rhombohedral ZnAlSbTe (space group No. 160)
functional: PBEsol, with HSE06's band energies
n-type weighted mobility: 77 cm² V⁻¹ s⁻¹
electron mobility μ_n parallel to c (tetragonal, trigonal or hexagonal symmetry): 1500 cm² V⁻¹ s⁻¹

AgAl3As2Te2 (space group P-4m2)
functional: PBEsol, with HSE06's band energies
n-type weighted mobility: 140 cm² V⁻¹ s⁻¹
electron mobility μ_n parallel to c (tetragonal, trigonal or hexagonal symmetry): 20 cm² V⁻¹ s⁻¹